First-principles data

Compound & Symmetry & Method & Excess enthalpy over a mechanical mixture of Cmmm Sr$_{4}$SSe$_{3}$ and Cmmm Sr$_{4}$STe$_{3}$ [meV atom⁻¹] \\
\hline
Sr$_{4}$STe$_{2}$Se & No. 65 & r2SCAN meta-GGA & 40.58 \\